DFT results

1. α-Si$_{3}$N$_{4}$, neutral nitrogen vacancy (site 2 of 4), 28-atom host supercell: PBE net spin magnetization integrated over the cell 1 Bohr magnetons, largest local magnetic moment (spin contribution) 0.104 Bohr magnetons
2. Al$_{3}$InAs$_{4}$ (space group Amm2, No. 38), neutral indium vacancy, 32-atom host supercell: LDA (remark: doubtful) net spin magnetization integrated over the cell 0.246 Bohr magnetons, largest local magnetic moment (spin contribution) 0.072 Bohr magnetons
3. K$_{3}$ClI$_{2}$ (space group P$\bar{3}$m1, No. 164), sulfur atom occupying an iodine lattice site, 1 in every 8 substituted: LDA net spin magnetization integrated over the cell 1 Bohr magnetons, largest local magnetic moment (spin contribution) 0.859 Bohr magnetons
4. Sn$_{2}$ZnMgO$_{6}$ (space group R3, No. 146), neutral zinc vacancy, 40-atom host supercell: PBEsol net spin magnetization integrated over the cell 2 Bohr magnetons, largest local magnetic moment (spin contribution) 0.207 Bohr magnetons
5. InGa5N6 (space group Pm), neutral Ga vacancy (site 2 of 5), 24-atom cell: r2SCAN+D4 net spin magnetization integrated over the cell 3 Bohr magnetons, largest local magnetic moment (spin contribution) 0.527 Bohr magnetons
6. PbZnS2 (space group R3m), As substituting for S (3-fold site), 1 in 14: r2SCAN+rVV10 net spin magnetization integrated over the cell 0.925 Bohr magnetons, largest local magnetic moment (spin contribution) 0.292 Bohr magnetons
7. FeLa$_{3}$O$_{6}$ (space group R3, No. 146), nitrogen atom occupying an oxygen lattice site (next to 1 Fe), with 16.7% nitrogen: PBEsol+U net spin magnetization integrated over the cell 4 Bohr magnetons, largest local magnetic moment (spin contribution) 3.651 Bohr magnetons
8. cubic ZrBaO$_{3}$ (space group Pm$\bar{3}$m, No. 221), bismuth atom occupying a zirconium lattice site, 1 in every 8 substituted: SCAN (remark: doubtful) net spin magnetization integrated over the cell 0.412 Bohr magnetons, largest local magnetic moment (spin contribution) 0.095 Bohr magnetons
9. elpasolite-type InAgCs$_{2}$F$_{6}$, oxygen atom occupying a fluorine lattice site, with 8.33% oxygen: PBEsol net spin magnetization integrated over the cell 0.962 Bohr magnetons, largest local magnetic moment (spin contribution) 0.321 Bohr magnetons
10. MgSiO$_{3}$ (space group R32, No. 155), aluminum atom occupying a silicon lattice site, 1 in every 8 substituted: PBE net spin magnetization integrated over the cell 0.998 Bohr magnetons, largest local magnetic moment (spin contribution) 0.111 Bohr magnetons
11. MgSb2O6 (space group P42/mnm), neutral Sb vacancy, 36-atom cell: PBEsol net spin magnetization integrated over the cell 5 Bohr magnetons, largest local magnetic moment (spin contribution) 0.680 Bohr magnetons
12. MoW$_{2}$S$_{4}$Se$_{2}$, iron atom occupying a tungsten lattice site (next to 6 S) in a sheet, with 25% iron: PBEsol net spin magnetization integrated over the cell 2 Bohr magnetons, largest local magnetic moment (spin contribution) 1.726 Bohr magnetons